ZnIrRhMg (F-43m, #216) was studied in r2SCAN meta-GGA, where its mean atoms-in-molecules (AIM) basin volume for Mg equals 4.8 Å3, its mean atoms-in-molecules (AIM) basin volume for Rh equals 18.5 Å3, its mean atoms-in-molecules (AIM) basin volume for Ir equals 22.0 Å3 and its mean atoms-in-molecules (AIM) basin volume for Zn equals 10.8 Å3.
PbCaBr4 (C2/m, #12) was studied in r2SCAN+rVV10, where its mean atoms-in-molecules (AIM) basin volume for Ca equals 13.8 Å3, its mean atoms-in-molecules (AIM) basin volume for Pb equals 25.3 Å3 and its mean atoms-in-molecules (AIM) basin volume for Br equals 40.3 Å3.
Ir6RuW5 (Immm, #71) was studied in r2SCAN meta-GGA, where its mean atoms-in-molecules (AIM) basin volume for W equals 12.9 Å3, its mean atoms-in-molecules (AIM) basin volume for Ru equals 13.7 Å3 and its mean atoms-in-molecules (AIM) basin volume for Ir equals 16.4 Å3.
Within r2SCAN meta-GGA, Ga3RuHf3 (Cmcm, #63) is found to have a mean atoms-in-molecules (AIM) basin volume for Hf of 15.5 Å3, a mean atoms-in-molecules (AIM) basin volume for Ru of 21.0 Å3 and a mean atoms-in-molecules (AIM) basin volume for Ga of 18.4 Å3.
Within r2SCAN meta-GGA, Be2Rh2Li (P4/mbm, #127) is found to have a mean atoms-in-molecules (AIM) basin volume for Li of 2.9 Å3, a mean atoms-in-molecules (AIM) basin volume for Rh of 23.1 Å3 and a mean atoms-in-molecules (AIM) basin volume for Be of 2.4 Å3.
Within r2SCAN+rVV10, Ta2Mo2O11 (R-3m) is found to have a mean atoms-in-molecules (AIM) basin volume for Ta of 9.1 Å3, a mean atoms-in-molecules (AIM) basin volume for Mo of 10.9 Å3 and a mean atoms-in-molecules (AIM) basin volume for O of 16.8 Å3.
Within r2SCAN+rVV10, LaSbTe (I4/mmm, #139) is found to have a mean atoms-in-molecules (AIM) basin volume for La of 22.5 Å3, a mean atoms-in-molecules (AIM) basin volume for Sb of 32.1 Å3 and a mean atoms-in-molecules (AIM) basin volume for Te of 38.6 Å3.
Pd8Bi2Se (C2/m) was studied in r2SCAN meta-GGA, where its mean atoms-in-molecules (AIM) basin volume for Pd equals 16.8 Å3, its mean atoms-in-molecules (AIM) basin volume for Bi equals 20.0 Å3 and its mean atoms-in-molecules (AIM) basin volume for Se equals 15.7 Å3.